Simulation summary

Formula	Space group	System	Method	Work function [eV]
TaNbCN(112̄0) slab	R3m	4.7 Å slab	DFT-PBEsol	4.19